First-principles data

Q: What does DFT-LDA give for Heusler NbCo2Al?
A: The energy of formation is -0.46 eV per atom.

Q: What does MS-PBEl give for Cu3Bi intermetallic (space group Pmmn, no. 59) (remark: doubtful: it includes the strain energy of another functional's geometry)?
A: The energy of formation is 0.14 eV per atom.

Q: What does rev-vdW-DF2 give for the niobium hafnium platinum selenide NbHfPt2Se8 (space group C2/m, no. 12) (remark: doubtful: it includes the strain energy of another functional's geometry)?
A: The energy of formation is -0.71 eV per atom.

Q: What does DFT-LDA give for C28H14Br2N4 (space group P-1, no. 2) (remark: doubtful: it includes the strain energy of another functional's geometry)?
A: The energy of formation is 0.04 eV per atom.

Task: estimate the PET-OMAD-S (machine-learned potential) result for Pt2Ta2SSe7 (space group P3m1, no. 156) (remark: doubtful: it includes the strain energy of another functional's geometry).
Answer: energy of formation -0.60 eV per atom

Q: What does r2SCAN+rVV10 give for the strontium titanium tin oxide Sr2TiSnO6 (space group Fm-3m, no. 225)?
A: The energy of formation is -3.03 eV per atom.

Task: estimate the TM result for PtCoO2 delafossite (remark: doubtful: it includes the strain energy of another functional's geometry).
Answer: energy of formation -0.96 eV per atom

Q: What does r2SCAN+D3(BJ) give for the nickel niobium sulfide Ni3Nb2S8 (space group P-3m1, no. 164) (remark: not the ground state)?
A: The energy of formation is -0.76 eV per atom.